DFT results

Task: estimate the r2SCAN+rVV10 result for an ultrathin sheet of LiSbO₂ (P4mm) (thickness of 4 layers) (remark: doubtful).
Answer: conduction band minimum below the vacuum level 3.27 eV

Task: estimate the hybrid DFT (HSE06) result for a (100)-oriented CuNbO₃ surface (C2/m) (5.1 Å thick).
Answer: conduction band minimum below the vacuum level 3.82 eV

Q: What does DFT (PBE) give for a (010)-oriented indium orthovanadate-V surface (17.2 Å thick)?
A: The conduction band minimum below the vacuum level is 5.19 eV.

Task: estimate the HSE06@PBE result for a (11-20)-oriented ordered AlP₀.₅As₀.₅ surface (R3m) (13.8 Å thick).
Answer: conduction band minimum below the vacuum level 4.33 eV